Simulation summary

- BaPb3Cu4Te8 (space group I4mm, No. 107): MACE-MPA-0 (machine-learned potential) (remark: doubtful: the cell and its end members may not have kept one structure) energy of mixing from BaCuTe2 and PbCuTe2 in the P4/nmm structure -5.278 meV/atom
- LiAgGa2S4 (space group I-42m, No. 121), Sn_Ga, 1 in 8: DFT-r2SCAN (remark: doubtful) net spin moment of the cell 0.090 μB, largest spin moment on one atom 0.024 μB